{"compound": "GaAl6P4As3", "space_group": "No. 44", "system": "neutral arsenic antisite on the aluminum site (next to 1 As and 3 P), 28-atom cell", "method": "r2SCAN", "mean radial shift ⟨Δr⟩ of the defect's first neighbours (negative if inward) [Å]": 0.135, "displacement d_max of the most displaced host atom [Å]": 0.143}
{"compound": "PdN2O6", "space_group": "No. 14", "system": "two-dimensional (2D) nanosheet, 1 layer", "method": "v2-sregTM", "electron affinity χ [eV]": 5.3}
{"compound": "SnWMoS6", "space_group": "No. 8", "method": "rVV10", "lowest ω_opt(Γ) (< 0 if imaginary) [1/cm]": 37.94}
{"compound": "V2Cr2GaSe8", "space_group": "No. 44", "system": "(1 1 0) face, 15.1 Å film", "method": "r2SCAN", "surface energy γ [J/m2]": 0.3}